Task: estimate the DFT (PBEsol) result for the band of the B-O stretch of O bonded to B and Si (mixed with the symmetric B-O stretch of OH bonded to B; one mode per cell) at the reacting site before the step B-O-H* + HfCl4 → B-O-HfCl3* + HCl (earlier: BCl3 binds at O-H and loses Cl as HCl, then H2O replaces the grafted group's Cl with OH, releasing HCl (twice)) on (101) surface of α-cristobalite SiO₂ with 4.9 Q³ silanols/nm² (1.6 nm² supercell) (remark: such values missed their lab check in r2SCAN+rVV10).
Answer: harmonic frequency ω 1416 cm^-1